Calculated properties

| crystal | space group | case | functional | remark | result |
|---|---|---|---|---|---|
| Sc4Ga2CN | P-3m1 | neutral Sc vacancy (next to 3 C), 32-atom cell, from the pure elements | r²SCAN | - | formation energy 5.68 eV |
| InSn | No. 59 | Zn$_{In}$, doped with 6.25% zinc | GGA-PBEsol | doubtful: the k-mesh, or the interpolation on it, may be too coarse | lattice constant a 3.222 Å; lattice constant b 4.933 Å; lattice constant c 6.478 Å |
| SrPt$_3$Ga$_2$ | No. 191 | - | r²SCAN | - | lattice constant a 5.667 Å; lattice constant c 3.962 Å |
| Pt$_3$ZnPb$_2$ | No. 63 | - | optB88-vdW | - | theoretical band gap 0.00 eV |
| TaNi$_2$Zn | No. 123 | - | r²SCAN | - | density 11.79 g/cm³; mean distance to the nearest neighbour 2.536 Å; mean distance from Ta to its 12 nearest neighbours 2.699 Å |
| YRuIrSi$_2$ | No. 119 | - | HSE06 | - | density of states within about 0.4 eV of the Fermi level 0.271 states/eV per atom |
| NiAgF$_2$ | No. 166 | (11$\bar{2}$0)-oriented surface, slab thickness = 7.3 Å | r²SCAN | doubtful | density of states within about 0.2 eV of the Fermi level 0.349 states/eV per atom; spin polarisation near the Fermi level -74.09 % |
| Cs2ZnSnTeSe3 | Cm | - | HSE06 | - | volume 35.0 Å³/atom |
| CaMgPt2Al | I-4m2 | (100) surface, 12.3 Å film | r²SCAN | - | surface energy 1.14 J/m2 |
| In$_3$GaAl$_3$P$_7$ | No. 8 | neutral V$_{In}$ (site 1 of 3), supercell size: 42 atoms | r²SCAN | - | mean outward shift of the defect site's first shell of neighbours -0.232 Å; largest shift of a host atom 0.348 Å |
| Rh2NiInB | P4/mmm | - | HSE06 | - | theoretical band gap 0.00 eV |
| Ir3Ni | P4/mmm | Pd substituting for Ni, 1 in 8 | HSE12 | - | density of states within about 0.4 eV of the Fermi level 0.591 states/eV per atom |
| LaYAgZn | No. 99 | neutral Ag$_{i}$, supercell size: 32 atoms | GGA-PBEsol | - | density of states within about 0.4 eV of the Fermi level 0.858 states/eV per atom |
| Hf$_3$Ti$_2$In$_3$ | No. 193 | neutral V$_{In}$, supercell size: 32 atoms | r²SCAN | - | mean outward shift of the defect site's first shell of neighbours -0.063 Å; largest shift of a host atom 0.135 Å |
| Au$_5$In$_2$Sb$_2$ | No. 164 | (10$\bar{1}$1)-oriented surface, slab thickness = 13.7 Å | GGA-PBEsol | - | surface energy 0.43 J/m2 |
| MnAl | Pm-3m | (110) surface, 6.2 Å film | HSE12s | - | theoretical band gap 0.00 eV |
| Cr2O3 | Immm | (010) surface, 3.9 Å film | PBEsol+DMFT | not the ground state | largest lasting moment of a d shell in the paramagnet 2.886 μB; largest instantaneous moment of a d shell 3.032 μB |
| K2NH5 | Cm | - | LDA | - | formation energy -0.40 eV/atom |
| Hg3Se2Te | Pmm2 | - | r²SCAN | - | theoretical gap between filled and empty levels 0.000 eV |
| CdHg$_2$SSe$_2$ | No. 36 | (100)-oriented surface, slab thickness = 19.2 Å | HISS | - | theoretical band gap 1.51 eV |
| MgCd3STe3 | R3m | (11-20) surface, 11.2 Å film | HSE06 | - | surface energy 0.24 J/m2 |
| Ca2MgPd2 | Immm | (100) surface, 4.3 Å film | vdW-DF-cx | - | work function 2.47 eV |
| In3GaAsSb3 | R3m | - | GGA-PBEsol | - | shear modulus (Hill average) 22.82 GPa; Young's modulus (Hill average) 58.92 GPa; elastic constant C11 80.13 GPa; elastic constant C12 32.18 GPa; elastic constant C13 27.23 GPa; elastic constant C33 89.37 GPa |
| CaPdO$_3$ | No. 182 | - | DSH | - | theoretical widest gap near the Fermi level 4.618 eV; theoretical gap between filled and empty levels 4.618 eV |